r²SCAN gives a (010) slab of IrGe2 in C2/m, no. 12 (outermost layer half a plane of IrGe2, subsurface IrGe2) a change in distance of the outermost Ir atoms from the slab midplane on relaxation of -0.58 angstrom. r²SCAN predicts that the (210) surface of ZrCuGe in Pnma (ending in Ge over Zr) has a change in distance of the outermost Ge atoms from the slab midplane on relaxation of 0.01 angstrom. r²SCAN gives a (01-12) slab of Y2Mg17 in R-3m, no. 166 (outermost layer half a plane of Mg, subsurface 3 Mg and 3 Mg) a change in distance of the outermost Mg atoms from the slab midplane on relaxation of -0.12 angstrom. r²SCAN gives a (103) slab of ZrNi2P2 in I4/mmm, no. 139 (outermost layer Ni, subsurface P) a change in distance of the outermost Ni atoms from the slab midplane on relaxation of -0.31 angstrom. r²SCAN predicts that a (101) slab of Pd5CdP in P4/mmm, no. 123 (outermost layer half a plane of Pd, subsurface Pd and Pd) has a change in distance of the outermost Pd atoms from the slab midplane on relaxation of -0.20 angstrom. r²SCAN predicts that a (110) slab of CaB4O7 (calcium tetraborate) in Pmn21, no. 31 (outermost layer BO, subsurface 2 O) has a change in distance of the outermost B atoms from the slab midplane on relaxation of 0.04 angstrom and a change in distance of the outermost O atoms from the slab midplane on relaxation of -0.24 angstrom. r²SCAN gives a (101) slab of LaNiO2 in P4/mmm, no. 123 (outermost layer half a plane of O, subsurface LaNiO) a change in distance of the outermost O atoms from the slab midplane on relaxation of -0.30 angstrom. r²SCAN predicts that a (100) slab of SrTi2O5 in Cmcm, no. 63 (outermost layer SrTi2O5, subsurface SrTi2O5) has a change in distance of the outermost Sr atoms from the slab midplane on relaxation of 0.06 angstrom and a change in distance of the outermost Ti atoms from the slab midplane on relaxation of -0.17 angstrom. r²SCAN predicts that a (001) slab of Fe3Ir in P4/mmm, no. 123 (outermost layer half a plane of Fe, subsurface FeIr) has a change in distance of the outermost Fe atoms from the slab midplane on relaxation of -0.08 angstrom. r²SCAN+rVV10 predicts that a (010) slab of SnGeSe2 in Pmc21, no. 26 (outermost layer Sn, subsurface 2 Se) has a change in distance of the outermost Sn atoms from the slab midplane on relaxation of -0.41 angstrom. r²SCAN+rVV10 gives the (010) surface of Ta2NiSe5 in Cmcm (ending in 2 Se over 2 Se and Se) a change in distance of the outermost Se atoms from the slab midplane on relaxation of 0.02 angstrom. r²SCAN gives a (110) slab of clinopyroxene zinc metasilicate in C2/c, no. 15 (outermost layer O, subsurface Zn) a change in distance of the outermost O atoms from the slab midplane on relaxation of 0.05 angstrom. r²SCAN+U gives a (100) slab of NiV2O6·4H2O in C2/c, no. 15 (outermost layer O, subsurface VH) a change in distance of the outermost O atoms from the slab midplane on relaxation of 0.23 angstrom. r²SCAN predicts that a (100) slab of Y7Pd2Se2 in Imm2, no. 44 (outermost layer Y7Pd2Se2, subsurface Y7Pd2Se2) has a change in distance of the outermost Pd atoms from the slab midplane on relaxation of -0.20 angstrom. r²SCAN gives a (010) slab of Rb3PO4 (rubidium phosphate) in Pnma, no. 62 (outermost layer Rb, subsurface O) a change in distance of the outermost Rb atoms from the slab midplane on relaxation of -0.20 angstrom. r²SCAN+rVV10 gives the (100) surface of rock-salt YBi in Fm-3m (ending in YBi over YBi) a change in distance of the outermost Y atoms from the slab midplane on relaxation of -0.13 angstrom and a change in distance of the outermost Bi atoms from the slab midplane on relaxation of 0.14 angstrom. r²SCAN predicts that a (010) slab of LaMg2NbN4 in Pmn21, no. 31 (outermost layer Mg2N2, subsurface N) has a change in distance of the outermost Mg atoms from the slab midplane on relaxation of -0.24 angstrom and a change in distance of the outermost N atoms from the slab midplane on relaxation of -0.12 angstrom. r²SCAN gives the (100) surface of La3InO3 in C2/m (ending in O over O and La) a change in distance of the outermost O atoms from the slab midplane on relaxation of 0.04 angstrom. r²SCAN gives a (100) slab of Np2Co2In in P4/mbm, no. 127 (outermost layer half a plane of In, subsurface Co) a change in distance of the outermost In atoms from the slab midplane on relaxation of 0.02 angstrom. r²SCAN predicts that a (10-10) slab of Nb10Si7 in P-31m, no. 162 (outermost layer 2 Si, subsurface 2 Nb) has a change in distance of the outermost Si atoms from the slab midplane on relaxation of -0.02 angstrom. r²SCAN+rVV10 predicts that a (010) slab of La5P4Se in Immm, no. 71 (outermost layer La5P4Se, subsurface La5P4Se) has a change in distance of the outermost La atoms from the slab midplane on relaxation of -0.10 angstrom, a change in distance of the outermost P atoms from the slab midplane on relaxation of -0.04 angstrom and a change in distance of the outermost Se atoms from the slab midplane on relaxation of 0.15 angstrom. r²SCAN gives a (010) slab of Ba3SrRu2O9 in C2/c, no. 15 (outermost layer half a plane of Ba2Sr2, subsurface O) a change in distance of the outermost Sr atoms from the slab midplane on relaxation of -0.04 angstrom and a change in distance of the outermost Ba atoms from the slab midplane on relaxation of -0.42 angstrom. r²SCAN+rVV10 predicts that the (010) surface of MgSnAsP in Cc (ending in SnAsP over Mg) has a change in distance of the outermost As atoms from the slab midplane on relaxation of 0.15 angstrom, a change in distance of the outermost P atoms from the slab midplane on relaxation of 0.28 angstrom and a change in distance of the outermost Sn atoms from the slab midplane on relaxation of -0.45 angstrom. r²SCAN gives a (11-24) slab of AgSbTeO6 in P-31c, no. 163 (outermost layer O, subsurface AgSbTeO4) a change in distance of the outermost O atoms from the slab midplane on relaxation of 0.27 angstrom. r²SCAN+rVV10 gives a (11-1) slab of Tl2Se3 (thallium(III) selenide) in C2/c, no. 15 (outermost layer Tl, subsurface Tl and Se) a change in distance of the outermost Tl atoms from the slab midplane on relaxation of -0.13 angstrom. r²SCAN gives a (100) slab of NbRh in Pmma, no. 51 (outermost layer NbRh, subsurface NbRh) a change in distance of the outermost Nb atoms from the slab midplane on relaxation of 0.12 angstrom and a change in distance of the outermost Rh atoms from the slab midplane on relaxation of -0.16 angstrom. r²SCAN+rVV10 predicts that a (001) slab of K3NbS4 in Pnma, no. 62 (outermost layer S, subsurface 2 K) has a change in distance of the outermost S atoms from the slab midplane on relaxation of 0.15 angstrom. r²SCAN predicts that a (100) slab of ZrRhP in Pnma, no. 62 (outermost layer Zr, subsurface Rh) has a change in distance of the outermost Zr atoms from the slab midplane on relaxation of -0.27 angstrom. r²SCAN predicts that a (010) slab of ZnSiAsP in Cc, no. 9 (outermost layer SiP, subsurface ZnAs) has a change in distance of the outermost Si atoms from the slab midplane on relaxation of -0.47 angstrom and a change in distance of the outermost P atoms from the slab midplane on relaxation of 0.29 angstrom. r²SCAN gives a (100) slab of LaGe (lanthanum monogermanide) in Cmcm, no. 63 (outermost layer LaGe, subsurface LaGe) a change in distance of the outermost Ge atoms from the slab midplane on relaxation of -0.07 angstrom. r²SCAN predicts that a (100) slab of LaIr2GaP in P4/nmm, no. 129 (outermost layer LaIr2GaP, subsurface LaIr2GaP) has a change in distance of the outermost La atoms from the slab midplane on relaxation of 0.00 angstrom, a change in distance of the outermost Ga atoms from the slab midplane on relaxation of 0.18 angstrom and a change in distance of the outermost P atoms from the slab midplane on relaxation of 0.04 angstrom. r²SCAN predicts that a (011) slab of Ca(N3)2 (calcium azide) in Fddd, no. 70 (outermost layer N, subsurface N, N and Ca) has a change in distance of the outermost N atoms from the slab midplane on relaxation of -0.10 angstrom.